Simulation summary

compound & symmetry & system & theory & remark & result \\
\hline
AuCuSn2 & P3m1 & Li substituting for Cu (site 3 of 3), 1 in 9 & r²SCAN & - & density of states within about 0.4 eV of the Fermi level 0.307 states/eV per atom \\
SnO & - & indium on the tin site (In$_\text{Sn}$) in a sheet, with 5.56% indium & PBEsol & doubtful: the average over energy may be far from the value at the Fermi level itself, and can even change the other way & density of states within about 0.4 eV of the Fermi level 0.085 states/eV per atom \\
ordered Sn$_{0.375}$Si$_{0.5}$Ge$_{0.125}$ & #146 & - & LDA & - & density of states within about 0.4 eV of the Fermi level 0.259 states/eV per atom \\
post-perovskite CaRhO$_3$ & - & nitrogen on the oxygen site (N$_\text{O}$) (4-fold site), with 5.56% nitrogen & r²SCAN & - & density of states within about 0.4 eV of the Fermi level 0.296 states/eV per atom; spin polarisation near the Fermi level -52.46 %; net spin moment of the cell 3.033 μB; largest spin moment on one atom 0.544 μB \\
Ni$_2$PSbS$_2$ & #4 & - & revTPSS & - & density of states within about 0.4 eV of the Fermi level 0.498 states/eV per atom \\
Ti2CN & R-3m & neutral Ti vacancy, 28-atom cell & PBE & - & density of states within about 0.4 eV of the Fermi level 0.221 states/eV per atom \\
SrMn$_2$P$_2$ & #164 & neutral manganese vacancy (V$_\text{Mn}$), supercell size: 30 atoms & LDA & - & density of states within about 0.4 eV of the Fermi level 0.889 states/eV per atom; spin polarisation near the Fermi level -13.14 %; net spin moment of the cell 16.01 μB; largest spin moment on one atom 1.600 μB \\
AgPdAl2 & Fm-3m & - & r²SCAN & - & density of states within about 0.4 eV of the Fermi level 0.189 states/eV per atom \\
CaGa$_2$ & #194 & - & PBE & - & density of states within about 0.4 eV of the Fermi level 0.162 states/eV per atom \\
TaW & #65 & iron on the tungsten site (Fe$_\text{W}$), with 12.5% iron & PBE & - & density of states within about 0.4 eV of the Fermi level 0.652 states/eV per atom \\
AlCu & #123 & neutral copper vacancy (V$_\text{Cu}$), supercell size: 32 atoms & r2SCAN+rVV10 & - & density of states within about 0.4 eV of the Fermi level 0.265 states/eV per atom \\
MnP-type PdGe & #62 & neutral palladium vacancy (V$_\text{Pd}$), supercell size: 32 atoms & r²SCAN & - & density of states within about 0.4 eV of the Fermi level 0.272 states/eV per atom \\